Simulation summary

We ran r2SCAN meta-GGA on rhombohedral Y4Ag2InAl intermetallic (space group #166) and found that its interband ε2 (3 eV) is 10 and its interband ε2 (5 eV) is 3.6. We ran r2SCAN meta-GGA on rhombohedral Zr2CSe (space group #160) and found that its interband ε2 (0.5 eV) is 25, its interband ε2 (0.75 eV) is 36, its interband ε2 (1 eV) is 37, its interband ε2 (1.25 eV) is 25, its interband ε2 (1.5 eV) is 18 and its interband ε2 (2 eV) is 12. When tetragonal Zr2Nb2Pt intermetallic (space group #139) is calculated with r2SCAN meta-GGA, the interband ε2 (3 eV) is 14 and the interband ε2 (5 eV) is 16. When SrAg5Zn2 (space group Immm) is calculated with r2SCAN meta-GGA, the interband ε2 (0.5 eV) is 100, the interband ε2 (0.75 eV) is 51, the interband ε2 (1 eV) is 44, the interband ε2 (1.25 eV) is 25, the interband ε2 (1.5 eV) is 17 and the interband ε2 (2 eV) is 7.3. We ran r2SCAN meta-GGA on tetragonal ZnSn4 intermetallic (space group #139) and found that its interband ε2 (3 eV) is 5.7 and its interband ε2 (5 eV) is 4.2. When trigonal hafnium niobium aluminum carbide HfNb3Al2C2 (space group #156) is calculated with r2SCAN meta-GGA, the interband ε2 (0.5 eV) is 52, the interband ε2 (0.75 eV) is 25, the interband ε2 (1 eV) is 25, the interband ε2 (1.25 eV) is 26, the interband ε2 (1.5 eV) is 22 and the interband ε2 (2 eV) is 16. We ran r2SCAN meta-GGA on tetragonal scandium titanium aluminum nitride ScTi2AlN (space group #123) and found that its interband ε2 (3 eV) is 15 and its interband ε2 (5 eV) is 6.1. We ran r2SCAN meta-GGA on orthorhombic Sr2Au3Sn intermetallic (space group #25) and found that its interband ε2 (0.5 eV) is 22, its interband ε2 (0.75 eV) is 23, its interband ε2 (1 eV) is 27, its interband ε2 (1.25 eV) is 25, its interband ε2 (1.5 eV) is 18 and its interband ε2 (2 eV) is 11. When tetragonal CaTiVIr2 intermetallic (space group #119) is calculated with r2SCAN meta-GGA, the interband ε2 (3 eV) is 11 and the interband ε2 (5 eV) is 16. We ran r2SCAN meta-GGA on tetragonal BaPd4Ag2 intermetallic (space group #139) and found that its interband ε2 (3 eV) is 14 and its interband ε2 (5 eV) is 5.0. When triclinic AgGa5Al2 intermetallic (space group #1) is calculated with r2SCAN meta-GGA, the interband ε2 (0.5 eV) is 191, the interband ε2 (0.75 eV) is 108, the interband ε2 (1 eV) is 70, the interband ε2 (1.25 eV) is 57, the interband ε2 (1.5 eV) is 48 and the interband ε2 (2 eV) is 34. When Ca2Pd3AgAl4 (space group P-4m2) is calculated with r2SCAN meta-GGA, the interband ε2 (3 eV) is 4.2 and the interband ε2 (5 eV) is 5.3. When YMgSe2 (space group R3m) is calculated with r2SCAN meta-GGA, the interband ε2 (3 eV) is 3.2 and the interband ε2 (5 eV) is 7.2. We ran r2SCAN meta-GGA on BaMgIn (space group C2/m) and found that its interband ε2 (3 eV) is 11 and its interband ε2 (5 eV) is 3.5. When orthorhombic HoPtGa intermetallic (space group #62) is calculated with r2SCAN meta-GGA, the interband ε2 (3 eV) is 11 and the interband ε2 (5 eV) is 7.6. When orthorhombic strontium nickel arsenide Sr3Ni2As3 (space group #63) is calculated with r2SCAN meta-GGA, the interband ε2 (3 eV) is 7.3 and the interband ε2 (5 eV) is 7.1. We ran r2SCAN+rVV10 on monoclinic Ba2YMg2Bi4 intermetallic (space group #12) and found that its interband ε2 (3 eV) is 16 and its interband ε2 (5 eV) is 7.4. We ran r2SCAN meta-GGA on orthorhombic ScRhPdCu intermetallic (space group #47) and found that its interband ε2 (0.5 eV) is 21, its interband ε2 (0.75 eV) is 19, its interband ε2 (1 eV) is 15, its interband ε2 (1.25 eV) is 18, its interband ε2 (1.5 eV) is 16 and its interband ε2 (2 eV) is 31. We ran r2SCAN meta-GGA on DyRuSi (space group Pnma) and found that its interband ε2 (0.5 eV) is 40, its interband ε2 (0.75 eV) is 31, its interband ε2 (1 eV) is 25, its interband ε2 (1.25 eV) is 22, its interband ε2 (1.5 eV) is 19 and its interband ε2 (2 eV) is 18. We ran r2SCAN meta-GGA on Ba2InIrO6 (space group Fm-3m) and found that its interband ε2 (0.5 eV) is 1.7, its interband ε2 (0.75 eV) is 0.14, its interband ε2 (1 eV) is 0.00, its interband ε2 (1.25 eV) is 0.00, its interband ε2 (1.5 eV) is 0.01 and its interband ε2 (2 eV) is 2.4. We ran r2SCAN meta-GGA on orthorhombic Au3Zn4 intermetallic (space group #71) and found that its interband ε2 (3 eV) is 8.8 and its interband ε2 (5 eV) is 3.8. We ran r2SCAN meta-GGA on tetragonal Ni4Rh4Ga intermetallic (space group #139) and found that its interband ε2 (0.5 eV) is 170, its interband ε2 (0.75 eV) is 100, its interband ε2 (1 eV) is 66, its interband ε2 (1.25 eV) is 47, its interband ε2 (1.5 eV) is 36 and its interband ε2 (2 eV) is 22. When hexagonal CuSe (copper(II) selenide) (space group #186) is calculated with r2SCAN meta-GGA, the interband ε2 (3 eV) is 1.5 and the interband ε2 (5 eV) is 5.0. We ran r2SCAN meta-GGA on orthorhombic BaCa2Ag2 intermetallic (space group #36) and found that its interband ε2 (3 eV) is 3.2 and its interband ε2 (5 eV) is 2.9.